Calculated properties

Calculations on orthorhombic ZrPdSi [Pnma, #62] with PBEsol (remark: without LO-TO splitting) yield a top zone-centre optical mode of 367 1/cm.
Calculations on orthorhombic Zr2TaN3 [Immm, #71] (fixed Zr2VN3 cell) with r2SCAN yield a mean NN distance of 2.229 Å and a mean Ta-site bond distance (CN = 6) of 2.226 Å.
With PBEsol, we obtain for ZnPt2In [Pmm2] (+1% biaxial strain in the (010) plane, other dimensions held) a lowest optical phonon frequency at Γ (imaginary shown as negative) of 49.05 1/cm.
With PET-OMAD-S (machine-learned potential), we obtain for tetragonal Mg2YSi2 [P4/mmm, #123] ((001) biaxial strain, ε = +0.8%) a mean atomic volume of 20 Å³ per atom.
Calculations on rhombohedral Na7NbO6 [R3, #146] with r2SCAN+D3(BJ)-ATM yield a formation enthalpy of -1.9 eV/atom.
Calculations on rhombohedral BeZn4S4Te [R3m, #160] with HSE06 yield a formation enthalpy of -0.8 eV/atom.
Calculations on VIrCo [P63/mmc] (+0.75% biaxial strain in the (0001) plane) with SG4 yield an electronic density of states near the Fermi level (within about 0.2 eV) of 0.709 states/eV per atom, a strain energy Es of 2.733 meV per atom and a mean in-plane stress σ∥ (positive = tensile) of 4.893 GPa.
With PBEsol+DMFT, we obtain for tetragonal LaY2TiO [P4/mmm, #123] (fixed LaY2ZrO cell) a largest long-lived d-shell local moment in the paramagnetic state of 0.834 μ_B, a max. instantaneous d moment of 1.831 μ_B and a quasiparticle mass renormalisation of 1.409.
With HSEsol, we obtain for monoclinic SrN2 [C2/c, #15] a mean atomic volume of 15 Å³ per atom.
With SevenNet-0 (machine-learned potential), we obtain for tetragonal MoGe2 (-1.6% strain applied along the [001] axis) (remark: without LO-TO splitting) a top zone-centre optical mode of 218 1/cm.
Calculations on cubic Fe3RuSi4 [Im-3m, #229] with r2SCAN yield a polycrystalline shear modulus in the Voigt-Reuss-Hill approximation of 121.8 GPa, a modulus of elasticity (Hill average) of 317.2 GPa, a frequency of the highest optical mode at Γ in the computed cell of 423.8 1/cm, an enthalpy of mixing ΔH_mix from the Pm-3m end members FeSi and RuSi of 62.34 meV per atom, a ν_VRH of 0.302 and a polycrystalline P-wave velocity of 7.674 km s⁻¹.
Calculations on rhombohedral LuC3O6H3 [R3m, #160] with MACE-MPA-0 (machine-learned potential) yield a formation enthalpy of -1.6 eV/atom.
Calculations on C4F12P2 [P-1] (at 1.5 GPa) with HSE06+D3(BJ) (remark: without LO-TO splitting) yield a top zone-centre optical mode of 1241 1/cm.
With PBEsol+D3(BJ)-ATM, we obtain for tetragonal Cs2SnCl4I2 [I4/mmm, #139] a C44 of 9.65 GPa, a frequency of the highest optical mode at Γ in the computed cell of 281.9 1/cm, a ν_VRH of 0.317, a polycrystalline P-wave velocity of 2.436 km s⁻¹, a transverse acoustic velocity vT in polycrystalline form of 1.262 km s⁻¹ and a Debye temperature ΘD from the average sound velocity of 131.8 K.
With MACE-MPA-0 (machine-learned potential), we obtain for trigonal BaLaPt2Zn2 [P-3m1, #164] a C44 of 22.82 GPa, a ν_VRH of 0.361, a polycrystalline P-wave velocity of 3.103 km s⁻¹, a transverse acoustic velocity vT in polycrystalline form of 1.447 km s⁻¹ and a Debye temperature ΘD from the average sound velocity of 165.8 K.
Calculations on trigonal GeGaAsTe [P3m1, #156] with r2SCANh (remark: doubtful: the step to a band edge, which was taken from another method's bands, may not hold here) yield a computed min. direct gap of 0.474 eV.
With r2SCAN, we obtain for CsRbMg2P2 [P4mm] a lattice parameter along the a axis of 4.501 Å, a lattice constant c of 8.310 Å, a mass per unit volume of 3.244 g/cm3 and a mean NN distance of 2.939 Å.
With PET-OMat-S+D3(BJ) (machine-learned potential), we obtain for triclinic C2F6O3 [P-1, #2] (pressurized to 1.5 GPa) (remark: without LO-TO splitting) a top zone-centre optical mode of 1232 1/cm.
With PBEsol, we obtain for tetragonal BaSrGa2Ge2 [P4mm, #99] an electron-phonon resistivity at 300 K of 34 μΩ·cm.
Calculations on monoclinic GaAl3P3Sb [Cm, #8] (-1% strain applied along the [010] axis) with HISS yield a mean atomic volume of 22 Å³ per atom.
With PBEsol, we obtain for KSnH [Ama2] (-2% biaxial strain in the (001) plane) (remark: without LO-TO splitting) a top zone-centre optical mode of 1485 1/cm.
Calculations on rhombohedral LaAuCo2 [R3m, #160] with BLYP (remark: doubtful: it includes the strain energy of another functional's geometry) yield a formation enthalpy of -0.2 eV/atom.
Calculations on tetragonal IrAgCu2 [P4/mmm, #123] with HSE06 yield a C13 of 133.1 GPa, a C33 of 164.2 GPa, a C44 of 75.65 GPa, a ν_VRH of 0.362, a polycrystalline P-wave velocity of 4.122 km s⁻¹ and a transverse acoustic velocity vT in polycrystalline form of 1.917 km s⁻¹.
Calculations on rhombohedral VMo6 [R-3m, #166] with PET-OMat-S (machine-learned potential) yield a lowest optical phonon frequency at Γ (imaginary shown as negative) of 167.1 1/cm.
With r2SCAN, we obtain for orthorhombic Cd2STe [Pmn21, #31] a computed electronic band gap of 0.8 eV.
Calculations on LuTe [P4/nmm] with r2SCAN (remark: doubtful) yield a basal-plane ρe-ph at 300 K of 72.17 μΩ·cm, an electron-phonon coupling constant λ of 1.214 and a mean free path le of conduction electrons at 300 K of 2.167 nm.
With HSE06, we obtain for tetragonal TiSi3O8 [P-4, #81] a mean atomic volume of 17 Å³ per atom.
Calculations on tetragonal Hf2Zr2O [P4/mmm, #123] with SevenNet-0 (machine-learned potential) (remark: without LO-TO splitting) yield a top zone-centre optical mode of 279 1/cm.
With PET-MAD-S 1.6 (machine-learned potential), we obtain for monoclinic Mg2ZnC3N6 [C2/m, #12] a transverse acoustic velocity vT in polycrystalline form of 3.744 km s⁻¹ and a Debye temperature ΘD from the average sound velocity of 565.4 K.
Calculations on tetragonal Ta4W [I4/m, #87] with HSE12s yield a mean atomic volume of 18 Å³ per atom.
Calculations on orthorhombic CaZnAl [Imma, #74] with PET-OMAD-S (machine-learned potential) yield a polycrystalline shear modulus in the Voigt-Reuss-Hill approximation of 34.28 GPa, a modulus of elasticity (Hill average) of 84.42 GPa, a ν_VRH of 0.231, a polycrystalline P-wave velocity of 5.156 km s⁻¹, a transverse acoustic velocity vT in polycrystalline form of 3.049 km s⁻¹ and a Debye temperature ΘD from the average sound velocity of 371.2 K.
With rVV10, we obtain for Ga3Al3Te2SeS3 [P31m] a formation enthalpy of -0.7 eV/atom.